Simulation summary

rhombohedral ordered Cd0.5Zn0.5Te in R3m, +3.6% shear deformation between [1-100] and [0001] by mBJ -> calculated smallest direct gap 1.900 eV
orthorhombic PbTiSe3 in Amm2 by DFT-PBE -> calculated smallest direct gap 0.661 eV
trigonal FeCoSi in P-3m1 by PET-OMat-S (machine-learned potential) -> shear modulus (Hill average) 76.72 GPa, Young's modulus (Hill average) 203.6 GPa, elastic constant C11 341.3 GPa, elastic constant C12 156.1 GPa, elastic constant C13 103.2 GPa, elastic constant C33 356.9 GPa
trigonal Al3PAs2 in P3m1 by PET-OMAD-S (machine-learned potential) -> shear modulus (Hill average) 37.45 GPa, Young's modulus (Hill average) 95.76 GPa, elastic constant C11 130.2 GPa, elastic constant C12 47.58 GPa, elastic constant C13 38.58 GPa, elastic constant C33 138.3 GPa
In2GaP2As in Cm by PET-OMat-S (machine-learned potential) -> shear modulus (Hill average) 32.10 GPa, Young's modulus (Hill average) 81.19 GPa, Poisson's ratio (Hill average) 0.265, Vickers hardness (empirical estimate) 4.847 GPa, longitudinal speed of sound in a polycrystal 4.608 km/s, transverse speed of sound in a polycrystal 2.607 km/s
SrCaNi5Zn5 in Cmm2, +3% uniaxial strain along [100], other dimensions held by TPSS -> density of states within about 0.4 eV of the Fermi level 0.559 states/eV per atom, energy relative to the unstrained cell 1.413 meV/atom, uniaxial stress, positive in tension 4.079 GPa
tetragonal ordered Hf0.25Zr0.5Ti0.25O2 in P-4m2 by DFT-PBE -> formation energy -3.24 eV per atom
trigonal Ga2NAs in P3m1 by DFT (LDA) -> density of states within about 0.2 eV of the Fermi level 0.141 states/eV per atom
WMoO6 in P4mm, at 6 GPa by DFT-PBEsol -> lattice constant a 5.263 Å, lattice constant c 3.886 Å, density 5.797 g/cm³, mean distance to the nearest neighbour 1.809 Å, longest distance from O to its first shell of neighbours 1.886 Å, change in volume -3.463 %
tetragonal NbSiC2 in P-4m2 by DFT-PBE (remark: without LO-TO splitting) -> highest zone-center phonon frequency 677 cm⁻¹
orthorhombic Ag5CuSn2 in Pmm2, biaxially strained by -3% in the (010) plane by DFT-PBE -> longest distance from Cu to its first shell of neighbours 3.116 Å, strain normal to the (010) plane 4.736 %
orthorhombic NbW in Cmmm by DFT-r2SCAN -> density of states within about 0.2 eV of the Fermi level 0.644 states/eV per atom, mean Fermi velocity 7.269 10⁵ m/s